compound	symmetry	system	theory	remark	result
dithallium oxide (Tl$_{2}$O)	R$\bar{3}$m	+1.5% uniaxial strain parallel to [11$\bar{2}$0]	rev-vdW-DF2	doubtful	CBM effective mass 0.16 m₀
Hf$_{8}$NiCo$_{3}$	P4/mmm	-	PBEsol	-	formation energy from the elements -0.3 eV per atom
SbSeI	P63mc	-	LDA	-	CBM effective mass 0.96 m₀
CaZrSeO$_{6}$	P312	-	PBEsol	-	average volume per atom 13 Å^3/atom